Calculated properties

Task: estimate the RPBE ΔSCF on r2SCAN+rVV10 geometries result for a surface Pd atom (bonded to H and 9 Pd, and to As of the adsorbate; 0.1 Å above the adsorbate-free surface's top heavy atom) beside reacted AsH3 (split into As (on Pd) and 3 × H (on Pd)) on bare Pd(111) (coverage 0.95 per nm²) (remark: its lab check passed, but had no case like this; other products may be lower).
Answer: core-level Pd 3d5/2 binding energy (from the Fermi level, calibrated to one measured line) 335.86 eV and core-level Pd 3d5/2 binding-energy shift (relative to the substrate's own line) 0.77 eV